DFT results

Ir2Ni5W2 (P-1, no. 2) by r2SCAN → ε_2^inter(3 eV) 26, ε_2^inter(5 eV) 9.2
Hf4ZnC2Bi (P-6m2, no. 187) by r2SCAN → ε_2^inter(3 eV) 9.5, ε_2^inter(5 eV) 11